Crystal	Symmetry	Case	Functional	Result
Cs2MgTe2	Ibam	-	r²SCAN+rVV10 with the gap of HSE06, with independent particles	k_film(248 nm) 1.34; film refractive index at 248 nm 2.76
trigonal O6 Sb1 Sc1 Ti1	#149	-	TASK	calculated Eg^dir − Eg (TASK) 0.11 eV
Ba3Sc2IrO9	Immm	(001) surface	r2SCAN	γ_surf 1.1 J m⁻²
Ag2SnTeSe2	Cmc21	-	Meep, on r²SCAN with the gap of HSE06	wire grid polarizer contrast ratio at 365 nm 16.6 dB; TM transmittance of the wire-grid polarizer at 365 nm 73 %